Relaxed structures from a DFT study of As on Ge's site at the Lomer edge dislocation in Ge (Fd-3m)

They can include metastable forms and reference structures, such as a clean host or a free molecule. Learned potentials proposed many of the starting structures, and made any amorphous part.

The defect in the dipole's cell (AsGe559, net moment 0.4 μB), relaxed in r2SCAN:
560
Lattice="19.962 -20.1924 -2.0262 19.9653 20.1924 1.9898 0 0 16.0607" pbc="T T T"
Ge 20.053 -18.037 -0.018
Ge 22.157 -16.591 -0.021
Ge 18.177 -16.549 -0.016
Ge 20.494 -12.271 -0.018
Ge 24.506 -12.273 -0.023
Ge 16.59 -12.21 -0.012
Ge 12.651 -12.089 -0.011
Ge 10.643 -10.76 -0.011
Ge 14.661 -10.769 -0.018
Ge 18.564 -10.792 -0.016
Ge 22.505 -10.822 -0.021
Ge 26.574 -10.849 -0.025
Ge 8.648 -6.77 -0.008
Ge 12.646 -6.768 -0.012
Ge 16.524 -6.606 -0.014
Ge 20.401 -6.494 -0.018
Ge 24.432 -6.456 -0.023
Ge 28.558 -6.311 -0.026
Ge 32.657 -6.309 -0.03
Ge 10.646 -5.473 -0.011
Ge 6.782 -5.263 -0.008
Ge 14.512 -5.262 -0.013
Ge 18.363 -5.058 -0.016
Ge 22.343 -5.036 -0.019
Ge 26.403 -4.958 -0.023
Ge 34.813 -4.956 -0.032
Ge 30.607 -4.777 -0.027
Ge 9.403 -1.31 -0.01
Ge 11.896 -1.309 -0.011
Ge 5.638 -0.822 -0.005
Ge 15.66 -0.822 -0.015
Ge 19.686 -0.75 -0.018
Ge 1.606 -0.748 -0.002
Ge 23.716 -0.699 -0.02
Ge 37.497 -0.695 -0.036
Ge 27.813 -0.558 -0.031
Ge 33.396 -0.556 -0.037
Ge 19.686 -19.444 1.99
Ge 22.34 -15.157 1.988
Ge 18.362 -15.131 1.992
Ge 20.4 -13.697 1.989
Ge 24.431 -13.739 1.985
Ge 16.523 -13.583 1.994
Ge 10.645 -9.424 1.998
Ge 14.661 -9.427 1.992
Ge 18.564 -9.398 1.992
Ge 22.506 -9.37 1.987
Ge 26.574 -9.346 1.983
Ge 30.608 -9.336 1.98
Ge 8.63 -8.103 1.998
Ge 12.659 -8.101 1.994
Ge 16.588 -7.982 1.991
Ge 20.495 -7.921 1.99
Ge 24.508 -7.921 1.985
Ge 28.585 -7.827 1.982
Ge 10.648 -4.172 1.997
Ge 6.872 -3.902 1.999
Ge 14.427 -3.901 1.995
Ge 18.18 -3.642 1.991
Ge 22.158 -3.604 1.987
Ge 26.266 -3.495 1.982
Ge 34.948 -3.49 1.973
Ge 30.606 -3.239 1.978
Ge 8.875 -2.597 1.998
Ge 12.422 -2.599 1.997
Ge 5.192 -2.219 2.002
Ge 16.107 -2.218 1.993
Ge 20.056 -2.154 1.99
Ge 24.07 -2.111 1.989
Ge 37.147 -2.11 1.972
Ge 28.237 -1.966 1.983
Ge 32.973 -1.966 1.977
Ge 8.279 1.971 2.001
Ge 13.019 1.971 1.995
Ge 4.11 2.112 2.006
Ge 17.182 2.112 1.989
Ge 21.192 2.155 1.988
Ge 25.136 2.218 1.987
Ge 36.071 2.219 1.977
Ge 28.82 2.598 1.989
Ge 32.389 2.597 1.988
Ge 10.648 3.241 1.998
Ge 6.306 3.495 2.002
Ge 14.987 3.499 1.994
Ge 19.092 3.607 1.99
Ge 23.066 3.645 1.988
Ge 26.816 3.901 1.988
Ge 34.391 3.902 1.983
Ge 30.605 4.155 1.99
Ge 8.624 7.825 2
Ge 12.669 7.827 1.996
Ge 16.746 7.923 1.992
Ge 20.757 7.925 1.987
Ge 24.66 7.983 1.986
Ge 28.6 8.102 1.982
Ge 10.646 9.336 1.998
Ge 14.679 9.347 1.995
Ge 18.747 9.375 1.99
Ge 22.687 9.403 1.985
Ge 26.589 9.422 1.978
Ge 24.736 13.586 1.984
Ge 16.824 13.742 1.993
Ge 20.857 13.702 1.989
Ge 22.896 15.135 1.986
Ge 18.916 15.16 1.99
Ge 20.053 -18.036 3.997
Ge 22.157 -16.591 3.994
Ge 18.176 -16.549 3.998
Ge 20.495 -12.27 3.998
Ge 24.507 -12.273 3.993
Ge 16.59 -12.21 4.001
Ge 12.657 -12.085 4.003
Ge 10.643 -10.763 4.005
Ge 14.664 -10.765 4.002
Ge 18.564 -10.793 3.999
Ge 22.506 -10.821 3.995
Ge 26.575 -10.848 3.99
Ge 8.648 -6.772 4.006
Ge 12.646 -6.77 4.003
Ge 16.521 -6.611 4.001
Ge 20.401 -6.494 3.997
Ge 24.433 -6.454 3.991
Ge 28.558 -6.309 3.988
Ge 32.656 -6.307 3.984
Ge 10.646 -5.475 4.004
Ge 6.783 -5.264 4.006
Ge 14.511 -5.264 4.002
Ge 18.361 -5.061 3.998
Ge 22.343 -5.036 3.995
Ge 26.403 -4.956 3.991
Ge 34.812 -4.954 3.981
Ge 30.607 -4.775 3.987
Ge 9.403 -1.31 4.005
Ge 11.896 -1.309 4.004
Ge 5.638 -0.822 4.01
Ge 15.659 -0.822 4
Ge 1.607 -0.747 4.013
Ge 19.685 -0.75 3.997
Ge 23.716 -0.698 3.996
Ge 37.497 -0.694 3.979
Ge 27.817 -0.557 3.992
Ge 33.392 -0.555 3.986
Ge 7.868 0.555 4.008
Ge 13.431 0.557 4.002
Ge 3.762 0.695 4.013
Ge 17.533 0.699 3.997
Ge 21.564 0.751 3.996
Ge 25.589 0.823 3.994
Ge 35.621 0.823 3.984
Ge 29.357 1.305 3.993
Ge 31.851 1.305 3.992
Ge 10.648 4.776 4.006
Ge 6.441 4.957 4.01
Ge 14.852 4.959 4.001
Ge 18.909 5.039 3.997
Ge 22.884 5.062 3.994
Ge 26.737 5.267 3.993
Ge 34.475 5.268 3.988
Ge 30.607 5.483 3.988
Ge 8.598 6.309 4.008
Ge 12.696 6.311 4.004
Ge 16.82 6.459 4
Ge 20.848 6.499 3.996
Ge 24.724 6.61 3.992
Ge 28.604 6.771 3.99
Ge 32.609 6.772 3.986
Ge 14.68 10.85 4.003
Ge 18.749 10.827 3.998
Ge 22.691 10.797 3.993
Ge 26.594 10.764 3.988
Ge 24.667 12.211 3.989
Ge 16.746 12.276 4
Ge 20.76 12.275 3.995
Ge 12.668 12.367 4.004
Ge 19.1 16.593 3.998
Ge 23.083 16.552 3.995
Ge 21.205 18.038 3.996
Ge 19.687 -19.444 6.004
Ge 22.34 -15.157 6.002
Ge 18.362 -15.132 6.005
Ge 20.4 -13.698 6.004
Ge 24.431 -13.739 6
Ge 16.523 -13.582 6.007
Ge 10.645 -9.425 6.011
Ge 14.661 -9.427 6.011
Ge 18.564 -9.397 6.007
Ge 22.507 -9.369 6.003
Ge 26.575 -9.345 5.998
Ge 30.608 -9.335 5.995
Ge 8.63 -8.103 6.014
Ge 12.659 -8.101 6.011
Ge 16.589 -7.981 6.01
Ge 20.496 -7.92 6.005
Ge 24.509 -7.918 6.001
Ge 28.585 -7.825 5.997
Ge 10.648 -4.172 6.011
Ge 6.872 -3.902 6.014
Ge 14.427 -3.901 6.01
Ge 18.179 -3.643 6.005
Ge 22.158 -3.604 6.002
Ge 26.264 -3.497 5.999
Ge 34.95 -3.493 5.99
Ge 30.606 -3.24 5.994
Ge 8.875 -2.598 6.012
Ge 12.422 -2.599 6.011
Ge 5.192 -2.219 6.017
Ge 16.107 -2.218 6.007
Ge 20.056 -2.155 6.004
Ge 24.069 -2.111 6.003
Ge 37.147 -2.111 5.986
Ge 28.234 -1.972 5.998
Ge 32.975 -1.972 5.991
Ge 8.279 1.971 6.016
Ge 13.019 1.971 6.01
Ge 4.11 2.112 6.021
Ge 17.181 2.113 6.004
Ge 21.192 2.155 6.003
Ge 25.138 2.22 6
Ge 36.069 2.221 5.99
Ge 28.828 2.602 5.995
Ge 32.381 2.601 5.994
Ge 10.649 3.241 6.013
Ge 6.307 3.495 6.017
Ge 14.987 3.499 6.009
Ge 19.092 3.607 6.005
Ge 23.067 3.645 6.001
Ge 26.821 3.9 5.997
Ge 34.387 3.902 5.992
Ge 30.605 4.17 5.994
Ge 8.624 7.826 6.015
Ge 12.669 7.827 6.012
Ge 16.746 7.924 6.007
Ge 20.756 7.926 6.002
Ge 24.66 7.983 5.999
Ge 28.595 8.107 5.996
Ge 10.646 9.336 6.014
Ge 14.679 9.348 6.01
Ge 18.746 9.376 6.006
Ge 22.687 9.402 6
Ge 26.587 9.426 5.998
Ge 24.738 13.582 5.998
Ge 16.824 13.743 6.007
Ge 20.857 13.702 6.003
Ge 22.898 15.132 6.001
Ge 18.916 15.16 6.005
Ge 20.054 -18.037 8.011
Ge 22.157 -16.591 8.009
Ge 18.178 -16.549 8.011
Ge 20.494 -12.27 8.012
Ge 24.507 -12.273 8.008
Ge 16.59 -12.21 8.014
Ge 12.651 -12.089 8.017
Ge 10.642 -10.76 8.021
Ge 14.661 -10.769 8.02
Ge 18.564 -10.792 8.014
Ge 22.506 -10.822 8.01
Ge 26.574 -10.849 8.005
Ge 8.648 -6.769 8.021
Ge 12.646 -6.768 8.017
Ge 16.524 -6.606 8.015
Ge 20.402 -6.494 8.012
Ge 24.433 -6.454 8.009
Ge 28.558 -6.309 8.005
Ge 32.656 -6.307 8.001
Ge 10.646 -5.473 8.02
Ge 6.782 -5.263 8.022
Ge 14.512 -5.262 8.017
Ge 18.364 -5.058 8.014
Ge 22.343 -5.035 8.011
Ge 26.404 -4.955 8.008
Ge 34.811 -4.953 7.999
Ge 30.607 -4.774 8.003
Ge 9.403 -1.31 8.02
Ge 11.896 -1.309 8.019
Ge 5.638 -0.822 8.025
Ge 15.659 -0.822 8.015
Ge 19.685 -0.75 8.012
Ge 1.607 -0.748 8.028
Ge 23.716 -0.698 8.01
Ge 37.497 -0.693 7.994
Ge 27.816 -0.557 8.004
Ge 33.392 -0.555 7.998
Ge 7.868 0.555 8.023
Ge 13.43 0.557 8.017
Ge 3.762 0.695 8.028
Ge 17.533 0.699 8.012
Ge 21.563 0.751 8.01
Ge 25.589 0.823 8.006
Ge 35.621 0.823 7.995
Ge 29.357 1.304 7.998
Ge 31.851 1.305 7.997
Ge 10.648 4.776 8.021
Ge 6.441 4.957 8.025
Ge 14.852 4.959 8.016
Ge 18.909 5.038 8.012
Ge 22.884 5.062 8.008
Ge 26.736 5.267 8.001
Ge 34.476 5.268 7.996
Ge 30.607 5.483 8
Ge 8.598 6.309 8.023
Ge 12.696 6.311 8.019
Ge 16.82 6.459 8.015
Ge 20.848 6.499 8.01
Ge 24.723 6.61 8.005
Ge 28.604 6.77 8.002
Ge 32.609 6.772 7.999
Ge 18.748 10.828 8.013
Ge 22.691 10.797 8.007
Ge 26.593 10.765 8.007
Ge 14.68 10.851 8.018
Ge 24.666 12.212 8.007
Ge 16.745 12.278 8.016
Ge 20.76 12.275 8.01
Ge 12.668 12.369 8.019
Ge 19.101 16.593 8.013
Ge 23.084 16.551 8.008
Ge 21.206 18.038 8.01
Ge 19.685 -19.444 10.019
Ge 22.339 -15.158 10.018
Ge 18.362 -15.133 10.02
Ge 20.4 -13.697 10.019
Ge 24.431 -13.739 10.015
Ge 16.528 -13.578 10.023
Ge 10.645 -9.419 10.026
Ge 14.665 -9.42 10.022
Ge 18.565 -9.397 10.022
Ge 22.506 -9.37 10.017
Ge 26.575 -9.346 10.013
Ge 30.608 -9.336 10.01
Ge 8.629 -8.099 10.029
Ge 12.66 -8.098 10.025
Ge 16.592 -7.977 10.023
Ge 20.496 -7.92 10.02
Ge 24.508 -7.921 10.016
Ge 28.585 -7.826 10.012
Ge 10.648 -4.171 10.027
Ge 6.872 -3.901 10.029
Ge 14.427 -3.9 10.025
Ge 18.18 -3.641 10.021
Ge 22.158 -3.604 10.018
Ge 26.266 -3.494 10.017
Ge 34.948 -3.49 10.008
Ge 30.606 -3.238 10.011
Ge 8.875 -2.597 10.028
Ge 12.422 -2.598 10.027
Ge 5.191 -2.218 10.033
Ge 16.107 -2.217 10.023
Ge 20.057 -2.153 10.02
Ge 24.07 -2.111 10.018
Ge 37.146 -2.11 10.001
Ge 28.236 -1.965 10.013
Ge 32.973 -1.965 10.007
Ge 8.279 1.971 10.031
Ge 13.019 1.97 10.025
Ge 4.11 2.112 10.036
Ge 17.182 2.112 10.019
Ge 21.192 2.154 10.017
Ge 25.136 2.218 10.012
Ge 36.071 2.219 10.002
Ge 28.82 2.598 10.002
Ge 32.39 2.597 10
Ge 10.649 3.241 10.028
Ge 6.307 3.495 10.032
Ge 14.987 3.499 10.024
Ge 19.092 3.607 10.02
Ge 23.066 3.645 10.015
Ge 26.816 3.901 10.005
Ge 34.392 3.902 10.001
Ge 30.605 4.154 9.998
Ge 8.624 7.826 10.03
Ge 12.669 7.827 10.026
Ge 16.746 7.923 10.022
Ge 20.756 7.926 10.017
Ge 24.66 7.983 10.012
Ge 28.6 8.102 10.01
Ge 10.646 9.336 10.028
Ge 14.679 9.348 10.025
Ge 18.746 9.375 10.02
Ge 22.687 9.403 10.015
Ge 26.589 9.423 10.016
Ge 24.736 13.586 10.013
Ge 16.823 13.744 10.025
Ge 20.857 13.702 10.019
Ge 22.896 15.135 10.016
Ge 18.915 15.16 10.021
Ge 20.043 -18.037 12.027
Ge 22.151 -16.591 12.025
Ge 18.166 -16.547 12.028
Ge 20.495 -12.27 12.028
Ge 24.507 -12.273 12.023
Ge 16.592 -12.209 12.031
Ge 12.659 -12.071 12.034
Ge 10.643 -10.754 12.035
Ge 14.67 -10.758 12.032
Ge 18.566 -10.791 12.03
Ge 22.506 -10.822 12.025
Ge 26.575 -10.849 12.02
Ge 8.648 -6.769 12.037
Ge 12.646 -6.767 12.033
Ge 16.524 -6.606 12.031
Ge 20.401 -6.494 12.027
Ge 24.432 -6.456 12.023
Ge 28.558 -6.311 12.019
Ge 32.657 -6.309 12.015
Ge 10.646 -5.472 12.035
Ge 6.782 -5.262 12.037
Ge 14.512 -5.262 12.033
Ge 18.363 -5.058 12.029
Ge 22.343 -5.036 12.026
Ge 26.402 -4.958 12.022
Ge 34.813 -4.956 12.012
Ge 30.607 -4.777 12.016
Ge 9.403 -1.31 12.036
Ge 11.896 -1.309 12.034
Ge 5.638 -0.822 12.041
Ge 15.66 -0.822 12.03
Ge 1.606 -0.747 12.044
Ge 19.686 -0.75 12.028
Ge 23.716 -0.699 12.026
Ge 37.497 -0.695 12.01
Ge 27.814 -0.557 12.027
Ge 33.394 -0.554 12.021
Ge 7.867 0.556 12.039
Ge 13.431 0.557 12.032
Ge 3.761 0.695 12.043
Ge 17.534 0.699 12.027
Ge 21.566 0.751 12.025
Ge 25.588 0.824 12.02
Ge 35.622 0.824 12.009
Ge 29.36 1.308 12.004
Ge 31.848 1.31 12.003
Ge 10.648 4.776 12.036
Ge 6.44 4.957 12.04
Ge 14.852 4.959 12.031
Ge 18.91 5.038 12.027
Ge 22.884 5.061 12.022
Ge 26.728 5.265 12.011
Ge 34.485 5.265 12.007
Ge 30.606 5.509 11.979
Ge 8.598 6.308 12.038
Ge 12.696 6.311 12.034
Ge 16.82 6.459 12.03
Ge 20.848 6.499 12.026
Ge 24.718 6.614 12.02
Ge 28.584 6.777 12.03
Ge 32.628 6.778 12.027
Ge 14.68 10.85 12.033
Ge 18.748 10.827 12.028
Ge 22.69 10.798 12.022
Ge 26.59 10.771 12.019
Ge 24.663 12.216 12.02
Ge 16.746 12.276 12.03
Ge 20.759 12.275 12.025
Ge 12.668 12.368 12.034
Ge 19.1 16.593 12.029
Ge 23.083 16.553 12.025
Ge 21.205 18.039 12.026
Ge 19.685 -19.444 14.036
Ge 22.339 -15.158 14.033
Ge 18.362 -15.133 14.038
Ge 20.4 -13.697 14.034
Ge 24.43 -13.739 14.03
Ge 16.529 -13.578 14.04
Ge 10.645 -9.42 14.044
Ge 14.665 -9.42 14.041
Ge 18.565 -9.397 14.038
Ge 22.506 -9.37 14.033
Ge 26.575 -9.346 14.028
Ge 30.608 -9.336 14.025
Ge 8.629 -8.099 14.044
Ge 12.66 -8.098 14.041
Ge 16.592 -7.977 14.039
Ge 20.496 -7.92 14.036
Ge 24.508 -7.921 14.031
Ge 28.585 -7.827 14.027
Ge 10.648 -4.171 14.043
Ge 6.872 -3.901 14.045
Ge 14.427 -3.9 14.041
Ge 18.18 -3.642 14.036
Ge 22.158 -3.605 14.033
Ge 26.262 -3.499 14.029
Ge 34.952 -3.495 14.02
Ge 30.606 -3.244 14.025
Ge 8.875 -2.597 14.043
Ge 12.422 -2.598 14.042
Ge 5.191 -2.218 14.048
Ge 16.107 -2.217 14.038
Ge 20.057 -2.154 14.035
Ge 24.07 -2.112 14.034
Ge 37.147 -2.111 14.017
Ge 28.235 -1.975 14.028
Ge 32.974 -1.976 14.021
Ge 8.277 1.971 14.047
Ge 13.021 1.97 14.04
Ge 17.186 2.113 14.035
Ge 21.202 2.155 14.033
Ge 25.151 2.216 14.03
Ge 36.056 2.217 14.02
Ge 28.813 2.582 14.027
Ge 32.395 2.583 14.025
Ge 10.648 3.241 14.043
Ge 6.304 3.495 14.047
Ge 14.99 3.499 14.039
Ge 19.098 3.607 14.035
Ge 23.077 3.647 14.032
Ge 26.819 3.921 14.028
Ge 34.388 3.922 14.023
As 30.604 4.183 14.024
Ge 8.624 7.825 14.045
Ge 12.669 7.827 14.042
Ge 16.746 7.923 14.038
Ge 20.756 7.926 14.032
Ge 24.659 7.984 14.029
Ge 28.592 8.121 14.027
Ge 10.646 9.336 14.044
Ge 14.679 9.347 14.041
Ge 18.746 9.375 14.035
Ge 22.685 9.404 14.03
Ge 26.58 9.433 14.028
Ge 24.736 13.586 14.028
Ge 16.824 13.742 14.039
Ge 20.857 13.702 14.034
Ge 22.896 15.135 14.031
Ge 18.915 15.16 14.036
Ge 4.105 2.112 14.051
Ge 13.431 0.557 16.048
Ge 17.534 0.699 16.043
Ge 21.565 0.751 16.041
Ge 25.588 0.824 16.041
Ge 35.622 0.824 16.03
Ge 29.361 1.306 16.048
Ge 31.848 1.307 16.046
Ge 14.852 4.959 16.046
Ge 18.91 5.038 16.042
Ge 22.884 5.061 16.04
Ge 26.728 5.266 16.044
Ge 34.485 5.266 16.039
Ge 12.696 6.311 16.049
Ge 16.821 6.459 16.045
Ge 20.848 6.499 16.04
Ge 24.718 6.614 16.037
Ge 28.586 6.777 16.023
Ge 32.626 6.778 16.02
Ge 14.68 10.85 16.048
Ge 18.749 10.827 16.044
Ge 22.69 10.798 16.038
Ge 26.59 10.771 16.037
Ge 24.663 12.216 16.037
Ge 16.746 12.276 16.046
Ge 20.759 12.275 16.041
Ge 12.668 12.367 16.049
Ge 19.101 16.592 16.044
Ge 23.083 16.552 16.04
Ge 21.205 18.038 16.041
Ge 7.867 0.555 16.054
Ge 3.761 0.695 16.059
Ge 10.648 4.776 16.051
Ge 6.44 4.957 16.055
Ge 30.607 5.508 16.069
Ge 8.598 6.308 16.053
